First-principles data

At the r²SCAN level, normal O site near the interface of an amorphous HfO2 film on amorphous InGa3Zn2O8 (2.0 Å into the amorphous HfO2 from interface 1, total charge +1, reaction: O-H → H on another O, sought towards the channel's middle) (remark: one path at one site in one model; the reactants have a lower arrangement; not checked against measurements) shows an E_a,fwd of 0.39 eV.
At the rev-vdW-DF2 level, free-standing 2H-WS2 monolayer with Ge at the W site (remark: a lower bound, as the guest's own compounds aren't counted; not checked against measurements) shows a formation energy of the neutral defect under W-rich conditions, with μ_Ge referenced to diamond-structure Ge of 5.16 eV and a formation energy of the neutral defect under S-rich conditions, with μ_Ge referenced to diamond-structure Ge of 2.67 eV.
At the r²SCAN with half a core hole level, an O atom (neighbours Ga at 1.87 Å (which has 4 O), Zn at 1.95 Å (4 O), Zn at 2.03 Å (5 O), Zn at 2.20 Å (5 O); 3.74 Å from the defect) at an O vacancy (charge +2; the missing O was bonded to 1 In, 1 Ga and 1 Zn; nearest metals Ga at 1.9 Å, In at 2.1 Å, Zn at 2.3 Å, Zn at 3.2 Å and Zn at 3.3 Å) in amorphous In-Ga-Zn-O (In:Ga:Zn = 1:1:4) (spectrum broadened by 1 eV, photon energies calibrated using the experimental ZnO peak) (remark: not checked against measurements; a learned potential made the glass; includes a lasting rearrangement of the glass) shows an O K-edge XAS peak cross-section (1st of 2 peaks) of 1.54 Mb and an O K-edge absorption cross section at the 2nd of 2 peaks of 0.70 Mb.
At the RPBE at r²SCAN's lattice level, the Zr–Al complex (Zr_Y–Al_Y) in cubic Y2O3 (q = -1, point group C1) (remark: the structure may be metastable in r2SCAN) shows a mean Al–O distance (defect Al to 3 O neighbours) of 1.853 Å.